Calculated properties

- wurtzite AlN (P63mc, hexagonal), Mg_Al–Y_Al, charge +1, spin 1, about C1 symmetry, nucleus: Y with 5 N at 2.14 to 2.83 Å, part of the defect, 2.19 Å from the atom with the most spin: DFT-HSE06 net spin on the atom (in its Voronoi cell) 0.055 electrons, net s spin on the atom (in its PAW sphere) 0.002 electrons, net p spin on the atom (in its PAW sphere) 0.070 electrons, net d spin on the atom (in its PAW sphere) 0.065 electrons, net f spin on the atom (in its PAW sphere) 0.008 electrons
- cubic Y2O3 (Ia-3), Al on Y's site next to Zr on Y's site, charge 0, spin 1/2, on the Y site with 6 O at a mean 2.28 Å and the Y site with 6 O at a mean 2.28 Å, about C1 symmetry, nucleus: Y with 6 O at 2.26 to 2.34 Å, 3.85 Å from the atom with the most spin: DD-PBE0 on HSE06 geometries net spin on the atom (in its Voronoi cell) 0.085 electrons
- HfZrO4 (Pc), Ga on Hf's site next to Ga on Hf's site, polar orthorhombic phase, Hf and Zr in alternate (001) planes, charge -1, spin 1/2, about C1 symmetry, nucleus: Hf with 7 O at 2.04 to 2.31 Å, 3.6 Å from the atom with the most spin: DFT-HSE06 (remark: this charge is never the stable one) net spin on the atom (in its Voronoi cell) 0.000 electrons
- monoclinic HfO2 (P21/c), interstitial Ag, charge 0, spin 1/2, about C1 symmetry, nucleus: Hf with 7 O at 2.03 to 2.30 Å, 4.36 Å from the atom with the most spin: DD-PBE0 on HSE06 geometries (remark: this charge is never the stable one) net spin on the atom (in its Voronoi cell) 0.016 electrons
- zinc-blende SiGe (F-43m, cubic), B_Ge–F_i, an ordered alloy, charge -1, spin 1/2, about Cs symmetry, nucleus: Ge with 4 Si at 2.40 to 2.41 Å, 3.25 Å from the atom with the most spin: DFT-HSE06 (remark: this charge is never the stable one; probably depends on the cell's size) net spin on the atom (in its Voronoi cell) 0.022 electrons, net s spin on the atom (in its PAW sphere) 0.006 electrons, net p spin on the atom (in its PAW sphere) -0.004 electrons, net d spin on the atom (in its PAW sphere) 0.005 electrons
- rutile (TiO2), F_O–F_O, charge 0, spin 1, about C2 symmetry, nucleus: Ti with 6 O at 1.91 to 2.00 Å, 3.56 Å from the atom with the most spin, mean of 2 alike: r2SCAN on HSE06 geometries net spin on the atom (in its Voronoi cell) 0.026 electrons
- rutile GeO2 (P42/mnm, tetragonal), point defect Ag_Ge, charge 0, spin 1/2, about D2h symmetry, nucleus: Ag with 6 O at 1.96 to 2.05 Å, part of the defect and with the most spin: DD-PBE0 on HSE06 geometries net spin on the atom (in its Voronoi cell) 0.412 electrons
- diamond cubic Si (Fd-3m, cubic), Zn_Si–Cr_i, charge +1, spin 3/2, about C3v symmetry, nucleus: Si with 4 Si at 2.35 to 2.36 Å, 4.7 Å from the atom with the most spin, mean of 3 alike: r2SCAN on HSE06 geometries (remark: may be spin-contaminated) net spin on the atom (in its Voronoi cell) 0.003 electrons